First-principles data

Calculations on monoclinic Ag<sub>2</sub>CdGeTe<sub>4</sub> in Pc, monoclinic with phonons at Γ and the response to a field (r²SCAN) yield a static permittivity entered in the AMSET transport calculation of 12.5 and an effective polar optical phonon energy of 17 meV. With phonons at Γ and the response to a field (r²SCAN+rVV10), we obtain for InGaTeSe in R3m (temperature: 300, bands: hse06, carriers: electrons, doping: 19) a static permittivity entered in the AMSET transport calculation of 10.1 and an effective polar optical phonon energy of 25 meV. Calculations on rhombohedral HgIn<sub>2</sub>Te<sub>4</sub> in R3, rhombohedral (temperature: 600, bands: hse06, carriers: holes, doping: 19) with phonons at Γ and the response to a field (r²SCAN+rVV10) yield a static permittivity entered in the AMSET transport calculation of 12.7 and an effective polar optical phonon energy of 13 meV. Calculations on tetragonal In<sub>2</sub>S<sub>3</sub> (temperature: 900, bands: hse06, carriers: holes, doping: 19) with phonons at Γ and the response to a field (r²SCAN) yield a static permittivity entered in the AMSET transport calculation of 12.6 and an effective polar optical phonon energy of 36 meV. Calculations on monoclinic In<sub>3</sub>SbTe<sub>3</sub> in Cm, monoclinic (temperature: 600, bands: hse06, carriers: holes, doping: 19) with phonons at Γ and the response to a field (r²SCAN+rVV10) yield a static permittivity entered in the AMSET transport calculation of 14.1 and an effective polar optical phonon energy of 11 meV. With phonons at Γ and the response to a field (r²SCAN+rVV10), we obtain for tetragonal GaPSe<sub>4</sub> in P-42c, tetragonal a static permittivity entered in the AMSET transport calculation of 7.6 and an effective polar optical phonon energy of 26 meV. With phonons at Γ and the response to a field (r²SCAN+rVV10), we obtain for monoclinic ZnSb<sub>2</sub> in P2<sub>1</sub>/c, monoclinic (temperature: 600, bands: hse06, carriers: holes, doping: 19) a static permittivity entered in the AMSET transport calculation of 14.9 and an effective polar optical phonon energy of 17 meV. Calculations on ZrAuGa in F-43m (temperature: 900, bands: hse06, carriers: holes, doping: 19) with phonons at Γ and the response to a field (r²SCAN) yield a static permittivity entered in the AMSET transport calculation of 22.2 and an effective polar optical phonon energy of 25 meV. Calculations on rhombohedral BiSiTe<sub>3</sub> in R-3, rhombohedral (temperature: 600, bands: hse06, carriers: holes, doping: 19) with phonons at Γ and the response to a field (r²SCAN+rVV10) yield a static permittivity entered in the AMSET transport calculation of 25.0 and an effective polar optical phonon energy of 15 meV. Calculations on Na2In2Bi2Sb5As in Pm with phonons at Γ and the response to a field (r²SCAN) yield a static permittivity entered in the AMSET transport calculation of 19.3 and an effective polar optical phonon energy of 15 meV. With phonons at Γ and the response to a field (r²SCAN+rVV10), we obtain for tetragonal MgHg<sub>3</sub>S<sub>4</sub> in I-42m, tetragonal (temperature: 900, bands: hse06, carriers: electrons, doping: 19) a static permittivity entered in the AMSET transport calculation of 16.3 and an effective polar optical phonon energy of 21 meV. Calculations on trigonal CuSbTe<sub>2</sub> in P3m1, trigonal (temperature: 300, bands: hse06, carriers: holes, doping: 19) with phonons at Γ and the response to a field (r²SCAN) yield a static permittivity entered in the AMSET transport calculation of 264.0 and an effective polar optical phonon energy of 14 meV. With phonons at Γ and the response to a field (r²SCAN+rVV10), we obtain for orthorhombic HfSn<sub>2</sub>Se<sub>4</sub> in Pbam, orthorhombic (temperature: 900, bands: hse06, carriers: electrons, doping: 19) a static permittivity entered in the AMSET transport calculation of 20.1 and an effective polar optical phonon energy of 17 meV. Calculations on KBiTe2 in R-3m (temperature: 600, bands: hse06, carriers: holes, doping: 19) with phonons at Γ and the response to a field (r²SCAN+rVV10) yield a static permittivity entered in the AMSET transport calculation of 32.0 and an effective polar optical phonon energy of 17 meV. With phonons at Γ and the response to a field (r²SCAN+rVV10), we obtain for trigonal Ge<sub>3</sub>TeSe<sub>2</sub> in P3m1, trigonal (temperature: 600, bands: hse06, carriers: electrons, doping: 19) a static permittivity entered in the AMSET transport calculation of 74.4 and an effective polar optical phonon energy of 22 meV. Calculations on rhombohedral ZnNiO<sub>3</sub> in R-3, rhombohedral (temperature: 600, bands: hse06, carriers: electrons, doping: 21) with phonons at Γ and the response to a field (r²SCAN+U) yield a static permittivity entered in the AMSET transport calculation of 15.8 and an effective polar optical phonon energy of 44 meV.